Calculated properties

We ran harmonic transition-state theory on r²SCAN+rVV10//rev-vdW-DF2 on loss of one Cl atom from adsorbed SiCl2I2 to the surface, forming SiClI2* and Cl*, on Si-terminated NbSi2(10-12) (remark: the same calculation in rev-vdW-DF2 missed its lab check on barriers; only an estimate, as no saddle converged) and found that its log10 of the forward rate constant in s⁻¹ at 200 °C is 9.5, its log10 of the forward rate constant in s⁻¹ at 300 °C is 10.0, its log10 of the forward rate constant in s⁻¹ at 400 °C is 10.4, its base-10 logarithm of the per-site reverse rate constant in s⁻¹ at 300 °C and unit coverages is -2.3 and its log₁₀ of the surface reaction probability per collision from the gas phase at 300 °C is -1.6. We ran harmonic transition-state theory on RPBE//rev-vdW-DF2 on the reaction PH3(a) → PH2(a) + H(a) on IrSi(011), Si termination, b < a < c axis convention (remark: the saddle has no imaginary mode on a rigid slab) and found that its log10 of the forward rate constant in s⁻¹ at 200 °C is 9.7, its log10 of the forward rate constant in s⁻¹ at 300 °C is 10.2, its log10 of the forward rate constant in s⁻¹ at 400 °C is 10.5, its base-10 logarithm of the per-site reverse rate constant in s⁻¹ at 300 °C and unit coverages is 5.2 and its log₁₀ of the surface reaction probability per collision from the gas phase at 300 °C is -1.4. When CF2C(O)O* → CFC(O)O* + F* on Rh(211) is calculated with harmonic transition-state theory on RPBE//rev-vdW-DF2, the log10 of the forward rate constant in s⁻¹ at 200 °C is 5.0, the log10 of the forward rate constant in s⁻¹ at 300 °C is 6.4, the log10 of the forward rate constant in s⁻¹ at 400 °C is 7.4 and the base-10 logarithm of the per-site reverse rate constant in s⁻¹ at 300 °C and unit coverages is 1.1. We ran harmonic transition-state theory on RPBE//rev-vdW-DF2 on the elementary step H2* + O* → OH* + H* on RuAl(100) with Al termination and found that its base-10 logarithm of the per-site forward rate constant in s⁻¹ at 200 °C and unit coverages is 5.9, its base-10 logarithm of the per-site forward rate constant in s⁻¹ at 300 °C and unit coverages is 6.4, its base-10 logarithm of the per-site forward rate constant in s⁻¹ at 400 °C and unit coverages is 6.8 and its base-10 logarithm of the per-site reverse rate constant in s⁻¹ at 300 °C and unit coverages is 6.8. We ran harmonic transition-state theory on optB88-vdW//rev-vdW-DF2 on the reaction CH3C(O)2CHC(CH3)O* → CH3C(CH)O* + CH3C(O)O* on Ir(211) (remark: the same calculation in rev-vdW-DF2 missed its lab check on barriers) and found that its log10 of the forward rate constant in s⁻¹ at 200 °C is 11.0, its log10 of the forward rate constant in s⁻¹ at 300 °C is 11.5, its log10 of the forward rate constant in s⁻¹ at 400 °C is 11.8 and its base-10 logarithm of the per-site reverse rate constant in s⁻¹ at 300 °C and unit coverages is -5.9. We ran harmonic transition-state theory on RPBE//rev-vdW-DF2 on Al(C2H5)Cl* → AlCl* + C2H5* on Al-terminated θ-CuAl2(001) and found that its log10 of the forward rate constant in s⁻¹ at 200 °C is 6.5, its log10 of the forward rate constant in s⁻¹ at 300 °C is 7.6, its log10 of the forward rate constant in s⁻¹ at 400 °C is 8.4 and its base-10 logarithm of the per-site reverse rate constant in s⁻¹ at 300 °C and unit coverages is 10.4. We ran harmonic transition-state theory on optB88-vdW//rev-vdW-DF2 on the reaction Ta(N(CH3)2)2(NH3)* → Ta(N(CH3)2)(NH3)* + N(CH3)2* on N-terminated ε-TaN(10-11) (remark: the same calculation in rev-vdW-DF2 missed its lab check on barriers; close to its periodic image, so may depend on the cell's size) and found that its log10 of the forward rate constant in s⁻¹ at 200 °C is 5.7, its log10 of the forward rate constant in s⁻¹ at 300 °C is 7.1, its log10 of the forward rate constant in s⁻¹ at 400 °C is 8.1 and its base-10 logarithm of the per-site reverse rate constant in s⁻¹ at 300 °C and unit coverages is 4.4. When the reaction Ti(CH3)* → Ti* + CH3* on Si-terminated TiSi(210) (axes b < c < a) is calculated with harmonic transition-state theory on RPBE//rev-vdW-DF2, the log10 of the forward rate constant in s⁻¹ at 200 °C is 3.0, the log10 of the forward rate constant in s⁻¹ at 300 °C is 4.9, the log10 of the forward rate constant in s⁻¹ at 400 °C is 6.1 and the base-10 logarithm of the per-site reverse rate constant in s⁻¹ at 300 °C and unit coverages is 12.6. We ran harmonic transition-state theory on RPBE//rev-vdW-DF2 on Mo(CH3)Cl* → Mo(CH3)* + Cl* on Mo(110) (remark: an earlier saddle may be higher) and found that its log10 of the forward rate constant in s⁻¹ at 200 °C is 7.6, its log10 of the forward rate constant in s⁻¹ at 300 °C is 8.5, its log10 of the forward rate constant in s⁻¹ at 400 °C is 9.1 and its base-10 logarithm of the per-site reverse rate constant in s⁻¹ at 300 °C and unit coverages is 11.2. We ran harmonic transition-state theory on rev-vdW-DF2 on the reaction AlH(acac)* → Al(acac)* + H* on Al/Ni-terminated NiAl(110) (acac: acetylacetonate) (remark: this method missed its lab check on barriers) and found that its log10 of the forward rate constant in s⁻¹ at 200 °C is 12.2, its log10 of the forward rate constant in s⁻¹ at 300 °C is 12.4, its log10 of the forward rate constant in s⁻¹ at 400 °C is 12.5 and its base-10 logarithm of the per-site reverse rate constant in s⁻¹ at 300 °C and unit coverages is 11.5. We ran harmonic transition-state theory on rev-vdW-DF2 on the reaction Rh(acac)(CO)2* → Rh(CH3C(O)CHC(CH2)O)(CO)2* + H* on Si-terminated MnP-type RhSi(011) (axes b < a < c) (acac: acetylacetonate) (remark: this method missed its lab check on barriers) and found that its log10 of the forward rate constant in s⁻¹ at 200 °C is 10.0, its log10 of the forward rate constant in s⁻¹ at 300 °C is 10.5, its log10 of the forward rate constant in s⁻¹ at 400 °C is 10.8, its base-10 logarithm of the per-site reverse rate constant in s⁻¹ at 300 °C and unit coverages is 9.7 and its log₁₀ of the surface reaction probability per collision from the gas phase at 300 °C is 0.0. When H2O* + Cl* -> HCl* + OH* on Co/Si-terminated CoSi2 (110) is calculated with harmonic transition-state theory on optB88-vdW//rev-vdW-DF2 (remark: the same calculation in rev-vdW-DF2 missed its lab check on barriers), the base-10 logarithm of the per-site forward rate constant in s⁻¹ at 200 °C and unit coverages is 9.4, the base-10 logarithm of the per-site forward rate constant in s⁻¹ at 300 °C and unit coverages is 9.8, the base-10 logarithm of the per-site forward rate constant in s⁻¹ at 400 °C and unit coverages is 10.1 and the base-10 logarithm of the per-site reverse rate constant in s⁻¹ at 300 °C and unit coverages is 11.3. We ran harmonic transition-state theory on RPBE//rev-vdW-DF2 on the reaction Ru(dmpd)2* → Ru(CH3C(CH)CHC(CH2)CH3)(dmpd)* + H* on Ru(0001) precovered with 3.8 NH per nm² (1.59 nm² cell, dmpd: 2,4-dimethylpentadienyl) (remark: the barrier may be too low, as DFT didn't follow the whole path; may be too fast, as any rise to the separated fragments isn't counted; the reactant is unbound in this method, so this means little) and found that its log10 of the forward rate constant in s⁻¹ at 200 °C is 4.3, its log10 of the forward rate constant in s⁻¹ at 300 °C is 5.8 and its log10 of the forward rate constant in s⁻¹ at 400 °C is 6.9. We ran harmonic transition-state theory on rev-vdW-DF2 on the reaction O2* → 2 O* on Ni/Si-terminated NiSi(010) (axes b < a < c) (remark: this method missed its lab check on barriers; it probably has a faster way to split; no saddle was found on the path) and found that its log10 of the forward rate constant in s⁻¹ at 200 °C is 13.0, its log10 of the forward rate constant in s⁻¹ at 300 °C is 13.1, its log10 of the forward rate constant in s⁻¹ at 400 °C is 13.1, its base-10 logarithm of the per-site reverse rate constant in s⁻¹ at 300 °C and unit coverages is -21.7 and its log₁₀ of the surface reaction probability per collision from the gas phase at 300 °C is 0.0. When the reaction W(N(CH3)2)* + O* → W(CH3NCH2)* + OH* on W(110) is calculated with harmonic transition-state theory on r²SCAN+rVV10//rev-vdW-DF2 (remark: the same calculation in rev-vdW-DF2 missed its lab check on barriers), the base-10 logarithm of the per-site forward rate constant in s⁻¹ at 200 °C and unit coverages is -4.1, the base-10 logarithm of the per-site forward rate constant in s⁻¹ at 300 °C and unit coverages is -1.3, the base-10 logarithm of the per-site forward rate constant in s⁻¹ at 400 °C and unit coverages is 0.8 and the base-10 logarithm of the per-site reverse rate constant in s⁻¹ at 300 °C and unit coverages is 2.5. We ran harmonic transition-state theory on RPBE//rev-vdW-DF2 on the reaction SiCl2* → SiCl* + Cl* on Si-terminated Mo3Si(110) and found that its log10 of the forward rate constant in s⁻¹ at 200 °C is 9.5, its log10 of the forward rate constant in s⁻¹ at 300 °C is 10.0, its log10 of the forward rate constant in s⁻¹ at 400 °C is 10.4, its base-10 logarithm of the per-site reverse rate constant in s⁻¹ at 300 °C and unit coverages is 9.5 and its log₁₀ of the surface reaction probability per collision from the gas phase at 300 °C is 0.0. We ran harmonic transition-state theory on optB88-vdW//rev-vdW-DF2 on the bond scission of adsorbed AlH(CH3) that gives AlH* and CH3* on the Al-terminated (110) surface of Al3Ta (remark: the same calculation in rev-vdW-DF2 missed its lab check on barriers) and found that its log10 of the forward rate constant in s⁻¹ at 200 °C is 4.0, its log10 of the forward rate constant in s⁻¹ at 300 °C is 5.4, its log10 of the forward rate constant in s⁻¹ at 400 °C is 6.4 and its base-10 logarithm of the per-site reverse rate constant in s⁻¹ at 300 °C and unit coverages is 10.7. We ran harmonic transition-state theory on optB88-vdW//rev-vdW-DF2 on the CHCHCHC_ads → CHCHC_ads + CH_ads step on the Ru/Si-terminated surface of CsCl-type RuSi(110) (remark: the same calculation in rev-vdW-DF2 missed its lab check on barriers) and found that its log10 of the forward rate constant in s⁻¹ at 200 °C is -3.5, its log10 of the forward rate constant in s⁻¹ at 300 °C is -0.6, its log10 of the forward rate constant in s⁻¹ at 400 °C is 1.5 and its base-10 logarithm of the per-site reverse rate constant in s⁻¹ at 300 °C and unit coverages is 1.1. We ran harmonic transition-state theory on rev-vdW-DF2 on the reaction NH* → H* + N* on Si-terminated Mo5Si3(110) (remark: this method missed its lab check on barriers) and found that its log10 of the forward rate constant in s⁻¹ at 200 °C is -1.7, its log10 of the forward rate constant in s⁻¹ at 300 °C is 0.9, its log10 of the forward rate constant in s⁻¹ at 400 °C is 2.8 and its base-10 logarithm of the per-site reverse rate constant in s⁻¹ at 300 °C and unit coverages is 2.0. We ran harmonic transition-state theory on rev-vdW-DF2 on the step NH2* + O* → NH* + OH* on the Ni-terminated δ-Ni2Si(100) surface (axis setting b < a < c) (remark: this method missed its lab check on barriers; a lower minimum lies just before the saddle) and found that its base-10 logarithm of the per-site forward rate constant in s⁻¹ at 200 °C and unit coverages is 5.3, its base-10 logarithm of the per-site forward rate constant in s⁻¹ at 300 °C and unit coverages is 6.8 and its base-10 logarithm of the per-site forward rate constant in s⁻¹ at 400 °C and unit coverages is 7.8. We ran harmonic transition-state theory on RPBE//rev-vdW-DF2 on CH3CH(CH3)OH* → CH3CH(CH2)OH* + H* on Co(0001) and found that its log10 of the forward rate constant in s⁻¹ at 200 °C is 1.0, its log10 of the forward rate constant in s⁻¹ at 300 °C is 3.0, its log10 of the forward rate constant in s⁻¹ at 400 °C is 4.3, its base-10 logarithm of the per-site reverse rate constant in s⁻¹ at 300 °C and unit coverages is 7.6 and its log₁₀ of the surface reaction probability per collision from the gas phase at 300 °C is -14.7. We ran harmonic transition-state theory on r²SCAN+rVV10//rev-vdW-DF2 on loss of one H atom from adsorbed CH3CH to the surface, forming CH2CH* and H*, on Si-terminated TaSi2(10-12) (remark: the same calculation in rev-vdW-DF2 missed its lab check on barriers) and found that its log10 of the forward rate constant in s⁻¹ at 200 °C is 6.5, its log10 of the forward rate constant in s⁻¹ at 300 °C is 7.6, its log10 of the forward rate constant in s⁻¹ at 400 °C is 8.3 and its base-10 logarithm of the per-site reverse rate constant in s⁻¹ at 300 °C and unit coverages is 5.4. We ran harmonic transition-state theory on r²SCAN+rVV10//rev-vdW-DF2 on decomposition of surface-bound CH into carbon and H adatoms on Pt(111) (remark: the same calculation in rev-vdW-DF2 missed its lab check on barriers) and found that its log10 of the forward rate constant in s⁻¹ at 200 °C is 2.6, its log10 of the forward rate constant in s⁻¹ at 300 °C is 4.5, its log10 of the forward rate constant in s⁻¹ at 400 °C is 5.8 and its base-10 logarithm of the per-site reverse rate constant in s⁻¹ at 300 °C and unit coverages is 5.8. We ran harmonic transition-state theory on optB88-vdW//rev-vdW-DF2 on CH3C(CH2)O(ads) → CH3CO(ads) + CH2(ads) on Cu(111) (remark: the same calculation in rev-vdW-DF2 missed its lab check on barriers) and found that its log10 of the forward rate constant in s⁻¹ at 200 °C is -3.7, its log10 of the forward rate constant in s⁻¹ at 300 °C is -0.8, its log10 of the forward rate constant in s⁻¹ at 400 °C is 1.3 and its base-10 logarithm of the per-site reverse rate constant in s⁻¹ at 300 °C and unit coverages is 10.7.